First-principles data

At the r2SCAN+rVV10 level, a vertical SnSb2Te4/MoTe2 heterostructure of monolayers shows a binding energy per unit area of 15.9 meV/Å^2, an interfacial distance of 3.75 Å and an interface dipole barrier of 0.0334 eV.

At the r2SCAN+rVV10 level, CdI2 on WSe2 shows a binding energy per unit area of 12.7 meV/Å^2, an interfacial distance of 3.70 Å and an interface dipole barrier of -0.0518 eV.